{"formula": "Fe2CoNi5", "sg": "P2/m, No. 10", "xc": "r²SCAN", "avg. distance from Co to its 12 NNs [Å]": 2.480, "avg. distance from Fe to its 12 NNs [Å]": 2.493}
{"formula": "Co3PdNi8", "sg": "C2/m, No. 12", "xc": "r²SCAN", "avg. distance from Co to its 12 NNs [Å]": 2.501, "avg. distance from Pd to its 12 NNs [Å]": 2.519}